First-principles data

Compound & Symmetry & Functional & Result \\
\hline
Sr3Ca2Al5Sn & P-6m2 & r2SCAN & interband contribution to ε$_2$ at 3 eV 12; interband contribution to ε$_2$ at 5 eV 4.9 \\
Sr$_2$FeTiO$_6$ & Fm-3m, No. 225 & r2SCAN+U & CIELAB lightness 38; redness (a*) -3; b* -16; chroma C* 17 \\
Ra(OH)At·4H2O & P-1 & r2SCAN+rVV10 & mean Bader atomic volume of radium 27.9 Å^3; mean Bader atomic volume of oxygen 17.9 Å^3; mean Bader atomic volume of hydrogen 2.4 Å^3; mean Bader atomic volume of astatine 58.5 Å^3 \\
Ag2PbInF8 & P-1 & r2SCAN & mean Bader atomic volume of silver 17.0 Å^3; mean Bader atomic volume of lead 20.6 Å^3; mean Bader atomic volume of indium 11.3 Å^3; mean Bader atomic volume of fluorine 13.6 Å^3 \\
CeThPu2P4 & P2/m & r2SCAN & E$_{hull}$ 0.0 meV per atom; energy of cohesion 5.41 eV atom⁻¹; density ρ 8.32 g/cm3; formation energy with SOC -1.667 eV atom⁻¹ \\
YPd$_4$Au$_8$ & I4/mmm, No. 139 & r2SCAN & Y 4d PDOS per atom integrated over occupied states 1.8; normalized first moment of the occupied Y 4d projected density of states about E$_F$ -3.48 eV; Pd 4d PDOS per atom integrated over occupied states 9.4; normalized first moment of the occupied Pd 4d projected density of states about E$_F$ -2.55 eV; Au 5d PDOS per atom integrated over occupied states 9.7; normalized first moment of the occupied Au 5d projected density of states about E$_F$ -4.16 eV \\
Cs$_2$Th(SH)$_2$S$_2$ & P-1, No. 2 & r2SCAN+rVV10 & occupied H 1s band centre relative to the VBM -4.47 eV; S 3p PDOS per atom integrated over occupied states 4.8; occupied S 3p band centre relative to the VBM -1.39 eV \\
Mg3Si2O5(OH)4 & P63cm & r2SCAN with spin–orbit coupling & valence-band spin splitting 0.00 meV; SOC-induced conduction-band spin splitting 0.00 meV \\
YbGa$_4$Ge$_2$ & I4cm, No. 108 & r2SCAN & position of the reflectivity dip 490 nm; dip reflectance 61 % \\
Y$_2$Au$_3$Zn$_6$ & P-62m, No. 189 & r2SCAN & CIELAB lightness 88; redness (a*) 1; b* 6; chroma C* 7 \\
Ti$_3$As$_2$ & Pnma, No. 62 & r2SCAN & g(E$_F$) 0.48 per eV per atom \\
C7H13Cl3HgN2 & Cc & HSE06 & calculated electronic band gap 4.5 eV \\